According to MACE-MPA-0 (machine-learned potential), PbTiN2 (R-3m) has a volume per atom of 13.5 Å³/atom.